Computed values

| Formula | Space group | System | Functional | Result |
|---|---|---|---|---|
| CuCd2GaS4 | I-42m | - | PET-MAD-S 1.6 (machine-learned potential) | bulk modulus 68 GPa |
| TiSiN | I41md | +1.6% biaxial strain in the (001) plane, other dimensions held | MACE-MPA-0 (machine-learned potential) | energy relative to the unstrained cell 5.795 meV/atom; mean in-plane stress, positive in tension 4.870 GPa |